Calculated properties

According to B3LYP-D4/C-PCM with 12 explicit outer waters, [Ta(C2H3O2)2(OH)3] dissolved in water (pentagonal bipyramidal, singlet, ligand bound by 4 carboxyl O; ligand, in any protonation state: acetate) has an average Ta–O bond distance for coordinated carboxy groups of 2.231 angstrom, a mean Ta–O(hydroxo) distance of 1.913 angstrom, a number of solute–outer water hydrogen bonds with the solute as donor of 3 and a total number of HBs accepted from the outer solvating waters of 6.

According to B3LYP-D4/C-PCM with 12 explicit outer waters, aqueous [Ta(C3H2O4)(OH)3(H2O)] (octahedral, singlet, ligand bound by 2 carboxyl O; ligand, in any protonation state: malonate) has an average Ta–O bond distance for coordinated carboxy groups of 2.059 angstrom, a mean Ta–O(hydroxo) distance of 1.918 angstrom, a d_avg(Ta–OH₂) of 2.209 angstrom, a number of solute–outer water hydrogen bonds with the solute as donor of 5 and a total number of HBs accepted from the outer solvating waters of 6.